BaH4Se3 (Pmc21); r²SCAN+rVV10; bulk modulus 20 GPa
Ge2HfZn (P4/nmm); r2SCAN meta-GGA; bulk modulus 115 GPa
Ni4Sr3Zn4 (I-43m); r2SCAN meta-GGA; bulk modulus 68 GPa
As2O6Sr3 (P-1); r2SCAN meta-GGA; bulk modulus 59 GPa
BeCaSb4Si2 (I-4); r2SCAN meta-GGA; bulk modulus 47 GPa
InNb3O9 (P21); r2SCAN meta-GGA; bulk modulus 92 GPa
perovskite yttrium chromite; r²SCAN+U; bulk modulus 207 GPa; vs experiment: bulk modulus = 208.4 GPa
Li2Se4SnSr (I-42m); r2SCAN meta-GGA; bulk modulus 35 GPa
Fe4Ni15Si (P4/mmm); r2SCAN meta-GGA; bulk modulus 216 GPa
Cu2LaMg2 (C2/m); r2SCAN meta-GGA; bulk modulus 56 GPa
Sc2TiO5 (Cmcm); r2SCAN meta-GGA; bulk modulus 176 GPa
Ge4Hf4ScTa (P4/m); r2SCAN meta-GGA; bulk modulus 143 GPa